First-principles data

Q: What does r2SCAN give for a Nb-for-Si substitution (NbSi) in chalcopyrite MgSiP2 (1 in 10)?
A: The substitution energy is 0.8 eV.